Computed values

crystal  functional  remark  ETS − EIS, with the adsorbed reactant as initial state [eV]
CHC* → CH* + C* on Co/Si-terminated CoSi2(110)  RPBE//rev-vdW-DF2  -  1.79
surface reaction MoO2Cl(ads) → MoO2(ads) + Cl(ads) on the Mo/N-terminated (001) plane of β-Mo2N  optB88-vdW//rev-vdW-DF2  the same calculation in rev-vdW-DF2 missed its lab check  0.49